Simulation summary

PET-MAD-S 1.6 (machine-learned potential) predicts that a neutral C interstitial defect in Ti-Al compound TiAl2 (I4_1/amd, No. 141) (24-atom supercell, Al-rich conditions) has a formation energy of 0.08 eV.
PBEsol predicts that HfGeSi4N8 (I-4) has a CBM effective mass of 0.51 m_0.
LDA predicts that ScGe2SbSe5 (P3m1) (remark: doubtful) has a CBM effective mass of 0.55 m_0.
PBE predicts that a (100)-oriented film of PdNiGeSi (~8 Å thick, indexed on the ordered crystal's axes, outermost Ge replaced by Ta) has a work function Φ of 4.35 eV.